Simulation summary

With r2SCAN, we obtain for Ti$_{3}$Mn$_{3}$SiAs$_{2}$ [#189] a cell volume per atom of 14.7 Å^3/atom.
With r2SCAN, we obtain for Y$_{2}$Sc$_{2}$In$_{2}$O [#139] a cell volume per atom of 22.4 Å^3/atom.